Computed values

Compound & Case & Functional & Remark & Smallest-magnitude principal value of the ⁷³Ge hyperfine tensor [MHz] & Intermediate-magnitude principal value of the ⁷³Ge hyperfine tensor [MHz] & ⁷³Ge principal hyperfine coupling constant (largest in magnitude) [MHz] \\
\hline
germanium & aluminum-sulfur pair (Al_Ge–S_Ge), at the measured lattice, charge 0, spin 1/2, about C3v symmetry, nucleus: Ge with 4 Ge at 2.45 Å, 3.92 Å from the atom with the most spin, mean of 6 alike & hybrid DFT (HSE06) & the cell is far too small for this state; sensitive to the k-mesh; rough, as it's sensitive to the k-mesh; the isotropic part lacks core polarization & -18.3 & -18.8 & -20.1 \\
zinc-blende SiGe & manganese at the silicon position, an ordered alloy, charge +1, spin 1, about Td symmetry, nucleus: Ge with 3 Si at 2.39 Å and 1 Mn at 2.51 Å, 2.51 Å from the atom with the most spin, mean of 4 alike & hybrid DFT (HSE06) & may be spin-contaminated; the isotropic part lacks core polarization & 11.4 & 11.4 & 30.9 \\